Calculated properties

Crystal	Space group	Case	Theory	Remark	Result
intermediate in the aqueous cleavage of the Si-C bond of SiF3-CH=CH2 (a cluster model of a low-k film, as made or after a plasma) by acid hydrolysis with H3O⁺	-	3 further explicit waters, etchant at 1 mol/L, associative path; at this point: adduct	ωB97M-V/SMD//B3LYP-D4	-	bond order (Wiberg) of the Si–C linkage to the departing fragment 0.79; IAO-derived charge of the silicon center 1.93 e; leaving-carbon IAO charge -0.64 e; WBI of the newly formed Si–O bond 0.34
Si2H6 adsorbed on Mo(321) precovered with 10.8 F per nm²	-	1.11 nm² cell	r2SCAN+rVV10//rev-vdW-DF2	the same calculation in rev-vdW-DF2 missed its lab check on clean surfaces; an adsorbate has partly split; an adsorbed state may be short-lived; it may split as it lands	adsorption energy E_ads (negative = bound) -1.61 eV; change in adsorption energy relative to the clean surface (positive = weaker binding) 1.56 eV
aqueous reaction with reactants SiF3(CH2Cl) and H2O and products CH3Cl and SiF3(OH)	-	undissociated solutes at 1 mol L⁻¹ in pure water, no explicit solvent molecules	DLPNO-CCSD(T)/CBS//B3LYP-D4 plus ωB97M-V/SMD solvation	checked against only a few measurements	Gibbs free energy of reaction at 25 °C -113.4 kJ mol⁻¹
one Al adatom on a single-layer h-BN sheet	-	-	r2SCAN+rVV10	-	shortest adatom–B bond length at the saddle point of the hop with the lowest activation energy 2.97 angstrom; perpendicular height at the transition state for the most favourable hop, referenced to the clean surface's highest atom 2.87 angstrom; Bader charge at the transition state for the most favourable hop 0.07 e; absolute Hirshfeld spin moment of the adatom at the saddle point of the easiest hop 0.81 μB
cleavage of the Si(OH)2-Si back bond (the Si-Si bond) by water with H3PO4 as helper on an edge of a ten-atom Si cluster capped with H, representing a Si(100) face, in aqueous solution	-	associative attack at 1 molar etchant, with 3 more water molecules included explicitly	r2SCAN-D4/SMD//B3LYP-D4	this method missed its lab check	Gibbs energy ΔG of the post-reactive complex relative to the reactants at infinite separation (25 °C) -65.0 kJ mol⁻¹
wurtzite AlN	P63mc	P on N's site, charge +4, atom: P with 2 N at 1.76 to 1.88 Å and 4 Al at 2.16 to 2.57 Å, part of the defect	HSE06 ΔSCF on r2SCAN geometries	such values missed their lab check, which had only other elements; metastable, as the same atoms form a lower defect; an unsure alignment	P 2p BE shift referenced to the phosphorus-on-aluminum defect with charge +2 -1.90 eV
CO adsorbed on Al-terminated Ni2Al3(10-11)	-	-	r2SCAN+rVV10//rev-vdW-DF2	the same calculation in rev-vdW-DF2 missed its lab check	adsorption energy E_ads (negative = bound) -1.64 eV; energy of formation from CH4(g), H2O(g) and H2(g) 1.44 eV
gas-phase dissociative electron attachment e⁻ + TeMe(OtBu) → TeMe⁻ + OtBu	-	-	PBE0-D3(BJ)//ωB97X-D3(BJ)	not checked against measurements	0 K thermochemical threshold energy 0.48 eV
ordered Ga0.875Al0.125As	F-43m	point defect Ca_Ga, ordered alloy, 24g site, 4 As neighbours at a mean 2.46 Å	r2SCAN with HSE06 band edges	this method missed its lab check	most positive stable charge 0.00 e; lowest value of q among the stable charge states -1 e
gas-phase reaction SiH2I2 + H2O2 → SiHI2OOH + H2	-	-	PBE0-D3(BJ)//ωB97X-D3(BJ)	the same calculation in ωB97M-V missed its lab check on activation energies	activation enthalpy ΔH‡ at 298 K for the singlet pathway from isolated reactants 120.9 kJ mol⁻¹
aqueous-phase oxidation of SiH(SiH3)2-SiH3 (a model cluster for silicon) by HO2⁻ at the Si-Si bond	-	4 addl. explicit H2O, 1 M etchant, alt. path (not lowest found), stepwise oxidation	ωB97M-V/C-PCM//B3LYP-D4	this method missed its lab check	Gibbs energy of activation at 25 °C taken as the largest increase from the reactants or any preceding minimum 48.5 kJ mol⁻¹
ZrSi2	Cmcm	Na on Si's site, the lowest of the inequivalent sites	optB86b-vdW on r2SCAN geometries	not checked against measurements	solution energy of Na relative to bulk Na and bulk Si 1.84 eV
short-circuited W(110)/HfO2(001)/W(110) capacitor with a polar Pca2_1 film	-	8 cation planes thick, bcc W strained to fit the film, abrupt single-domain model, polarization counted from cubic fluorite, with 1/2 N added for each outermost cation at its top interface, polarized away from the top interface	RPBE on r2SCAN+rVV10 geometries	not checked against measurements	out-of-plane electric field in the film (negative when opposite to the polarization) 2.2 MV/cm
aqueous Al(OH)2(H2O)-OAl(OH)2(H2O)	-	before any attack on the bond shown by the dash	ωB97M-V/SMD//B3LYP-D4	-	bond order (Wiberg) of the Al–O linkage to the departing fragment 0.41; IAO-derived charge of the aluminum center 1.58 e; leaving-oxygen IAO charge -0.90 e; highest occupied orbital eigenvalue εH -10.886 eV; lowest unoccupied molecular orbital (LUMO) energy (state may be diffuse) 0.419 eV
amorphous indium-zinc oxide (5:1 In:Zn)	-	Zn atom (bonded to 3 O; to 4 O without the defect; 1.59 Å from the defect) (the higher in coupling of 2 such) at an O vacancy (charge 0; the missing O was bonded to 1 In and 2 Zn; nearest metals Zn at 1.6 Å, Zn at 1.6 Å, In at 1.8 Å, In at 3.1 Å and In at 3.6 Å)	DFT-r2SCAN	such values missed their lab check; a learned potential made the glass	⁶⁷Zn quadrupolar coupling constant C_Q 29.4 MHz; electric field gradient asymmetry parameter 0.22
4H-SiC (P63mc) with O on 2.78% of the Si sites (1.3×10²¹ cm⁻³)	-	periodic array of neutral dopants, site beside 4 C (hexagonal), at the undoped r2SCAN lattice, site symmetry m, no spin-orbit coupling	DFT-r2SCAN	not checked against measurements; another form is close in energy, and other methods may prefer it; other states lie between the host-like edges	theoretical bandgap shift upon doping, measured between the host-like band edges 0.115 eV